Within r2SCAN meta-GGA, EuNiSb in P63/mmc, #194 is found to have a maximum on-site magnetic moment of 6.76 μB, a magnetic polarization J of 1.08 T, a magnitude of the spin polarisation P at the Fermi energy of 79 % and an E(lowest non-FM order) − E(FM) of 5 meV per magnetic atom.

Within r2SCAN+rVV10, InLuSe2 in R-3m, #166 is found to have a magnetic moment per atom of 0.00 Bohr magnetons per atom.

the Mo(100)/CaO/MnO stack under 0.5% compressive strain was studied in r2SCAN, where its work function Φ equals 3.05 eV, its ordering energy (ΔE_ord) equals 29.2 meV, its overlayer stress equals -5.59 N/m and its interface separation work (W_sep) equals 1.87 J/m².

Within r2SCAN meta-GGA, N4NbScZn2 in Pm, #6 is found to have a ρ of 5.80 g cm⁻³, a signed distance to the hull of all other phases (positive above) of 55 meV per atom and a cohesive energy of 5.03 eV per atom.